Simulation summary

[r²SCAN] tetragonal holmium pyrogermanate, (201)-oriented surface (remark: perhaps lowered by a distortion): surface formation energy = 1.44 J/m^2
[r²SCAN] trigonal Rh2Mg3Li (#164), (10-14)-oriented surface: surface formation energy = 1.28 J/m^2
[r²SCAN+rVV10] orthorhombic V3NbC2 (#74), (101)-oriented surface: surface formation energy = 3.12 J/m^2
[r²SCAN+rVV10] tetragonal Na4OBr2 (#139), (001)-oriented surface: surface formation energy = 0.25 J/m^2